First-principles data

| crystal | symmetry | case | method | remark | result |
|---|---|---|---|---|---|
| diamond cubic Si | Fd-3m | interstitial C, in its lowest form at each charge | HSE | - | (0/-1) charge transition level above the VBM at -1.5% hydrostatic volume change 0.980 eV; (0/-1) charge transition level above the VBM at +1.5% hydrostatic volume change 1.014 eV; (0/-1) transition level above the valence band maximum under -2% biaxial (001) in-plane strain, for the lowest-energy orientation 0.830 eV; Fermi level above E_V at which the stable charge state changes between 0 and -1, for the lowest-energy defect orientation at -1% strain under uniaxial stress along [110] 0.908 eV; Fermi level above E_V at which the stable charge state changes between 0 and -1, for the lowest-energy defect orientation at +1% strain under uniaxial stress along [110] 0.962 eV |
| C6H4O2(2−) (solvent: water) | - | singlet; ligand, in any protonation state: catecholate | ωB97M-V/SMD//B3LYP-D4 with no outer waters | - | HOMO level -6.271 eV; LUMO energy level (E_LUMO, potentially a diffuse state) 1.374 eV; implicit solvation energy -926.7 kJ mol⁻¹; dipole moment (origin at the center of mass) 12.17 D |
| single aluminum adatom on a bare TiN(100) surface | - | - | rev-vdW-DF2 | the same calculation in r2SCAN+rVV10 missed its lab check on barriers | ΔE_hop, easy direction 0.555 eV |
| CH3* + O* → CH2* + OH* on Ni(111) | - | - | harmonic transition-state theory on rev-vdW-DF2 | this method missed its lab check on barriers | log10 k_fwd (s⁻¹ per site, unit coverages) at 200 °C 0.6; log10 k_fwd (s⁻¹ per site, unit coverages) at 300 °C 2.8; log10 k_fwd (s⁻¹ per site, unit coverages) at 400 °C 4.3; log10(k_rev/s⁻¹) at 300 °C, per site at unit coverages 4.5 |
| Mo(110), with half a layer of O in threefold hollows (2×1) | - | C atom (bonded to 2 C and S) of intact adsorbed PhSH, coverage 0.89 per nm² | r²SCAN ΔSCF on r²SCAN+rVV10 geometries | its lab check passed, but had no case like this | C 1s core-level binding energy (CLBE, Fermi-level reference, aligned to one measured peak) 285.11 eV |
| Ge-Ge bond oxidation by aqueous H2O2 in wet etching of germanium (modeled as a GeH(GeH3)F-GeH3 cluster) | - | 3 additional explicit water molecules, 1 M etchant, stepwise oxidation | PBE0-D3(BJ)/SMD//B3LYP-D4 | this method missed its lab check | free energy of the pre-reaction complex with respect to the isolated reactants at 25 °C 24.6 kJ mol⁻¹; Gibbs free energy of the intermediate (adduct) relative to the separated reactants at 25 °C 69.8 kJ mol⁻¹; Gibbs energy of the second transition state relative to the separated reactants (2 Ge-O bonds form, Ge-Ge breaks and O-O breaks, 25 °C) 120.4 kJ/mol; Gibbs free energy of the product complex relative to the separated reactants at 25 °C -336.3 kJ mol⁻¹ |
| post-reactive complex for VOCl3 + Al(CH3)3 → VO(CH3)Cl2 + Al(CH3)2Cl (ligand exchange, gas phase) | - | calculated as a singlet | ωB97X-D3(BJ) | - | aluminum–chlorine distance for the bond that the reaction forms 2.17 Å; MBO of the Al–Cl bond that forms in the reaction 0.98 |
| bare Cu(111) surface | - | bis(ethylcyclopentadienyl)ruthenium adsorbed on a full inhibitor layer of 1-hexyne (bound by BuCCH → C6H9* + ½ H2; 6.1 per nm²), less one molecule per cell,, 1.48 nm² surface unit cell | r²SCAN+rVV10 | - | minimum molecule–inhibitor H–H distance 1.93 Å; h(Ru) of the precursor above the uppermost heavy atom of the unperturbed layer 1.9 Å; net molecular charge in the adsorbed state (Bader partitioning) 0.01 e |
| AlCl3 adsorbed at the a-HfO2 surface with an F density of 6.7 per nm² | - | non-dissociative adsorption, θ = 0.84 nm⁻² | RPBE-D3//r²SCAN+rVV10 | not checked against measurements; one small patch, and a learned potential made the glass; counts from the monomer, though the vapour can be largely dimers; the surface is metastable, as it has a lower form | E_ads (negative for stable adsorption) -1.75 eV |
| ZrSiO4 | I41/amd | vacancy of O, charge -1, spin 1/2, about Cs symmetry, nucleus: Zr with 7 O at 2.21 to 2.37 Å, with the most spin | r²SCAN on HSE06 geometries | not checked against measurements | C_Q(⁹¹Zr) 37.6 MHz |
| an isolated pair of neutral Sc and As atoms | - | lowest electronic state found, relative to the separate atoms | scalar-relativistic Hartree-Fock | not checked against measurements | E_int at R = 2 Å 1.934 eV; E_int at R = 2.2 Å 0.663 eV |
| amorphous In-Ga-Zn-O (In:Ga:Zn = 1:1:2) | - | In atom (bonded to 4 O; 3.83 Å from the defect) at interstitial H (charge -1; as a hydroxyl; nearest metals Zn at 2.3 Å, Zn at 2.4 Å, In at 2.5 Å, Zn at 2.8 Å and Zn at 3.1 Å) | r²SCAN | not checked against measurements; a learned potential made the glass; metals trap two of the electrons, and in HSE06 such forms are almost never as stable as charge +1; without the cell's charged background, about 0.2 eV higher per unit of positive charge; with the core hole its sign may differ | In 1s XPS binding energy shift (initial-state approximation) referenced to the mean of all In sites in the defect-free film 0.59 eV; initial-state chemical shift of the In 1s XPS binding energy from the same atom's defect-free value -0.03 eV |
| rhodium | Fm-3m | Ir_Rh at the 60° 1/2⟨110⟩ dislocation, Burgers vector b = 1/2⟨110⟩, ξ = ⟨110⟩, glide on (111), linear defect density of 1 per 8.0 Å | GGA-PBEsol | the same calculation in r2SCAN missed its lab check in other metals | segregation energy to the dislocation, sign chosen so that positive means attraction 0.03 eV |
| CH3CH* → CH3* + CH* on the Ni/Si-terminated NiSi(010) surface (b < a < c) | - | - | harmonic transition-state theory on r²SCAN+rVV10//rev-vdW-DF2 | the same calculation in rev-vdW-DF2 missed its lab check on barriers; the surface itself rearranges | log10 of the forward rate constant in s⁻¹ at 200 °C -4.9; log10 of the forward rate constant in s⁻¹ at 300 °C -1.8; log10 of the forward rate constant in s⁻¹ at 400 °C 0.5; log10(k_rev/s⁻¹) at 300 °C, per site at unit coverages -5.0 |
| N_O defect in a-In-Ga-Zn-O with a cation ratio of In:Ga:Zn = 3:1:2 | - | O site, d(In–O) = 2.07, 2.13, 2.15 Å in the defect-free cell, E_F = E_CBM, chemical potentials from ½N2 and ½O2 | HISS | a learned potential made the glass; not checked against measurements, and a related check on crystals missed; one site in one model; includes a lasting rearrangement of the glass | formation energy in charge state +1 5.93 eV |
| 2H-WS2 | P63/mmc | Hf on W's site, with the pure elements as reservoirs | r²SCAN+rVV10 with HSE06 band edges | not checked against measurements | energy of defect formation with the Fermi level at the gap centre -1.43 eV; favored charge state for the Fermi level at the gap center -1 e |